crystal, case, functional, remark, quadrupole interaction constant C_Q of the ⁷¹Ga nucleus [MHz], EFG tensor asymmetry
amorphous InGaZnO4 of low density (5.24 g/cm³), "Ga atom (neighbours O at 1.83, 1.83 and 1.87 Å; H at 1.62 Å; nearest metal Ga at 3.03 Å; 1.62 Å from the defect) at an O vacancy holding one H (charge -1; as H on metal; the missing O was bonded to 2 In and 1 Ga; nearest metals Ga at 1.8 Å, In at 2.2 Å, In at 2.5 Å, Ga at 3.2 Å and In at 3.5 Å)", DFT (r2SCAN), "such values missed their lab check; a learned potential made the glass; metals trap two of the electrons, and in HSE06 such forms are almost never as stable as charge +1; includes a lasting rearrangement of the glass", 9.9, 0.33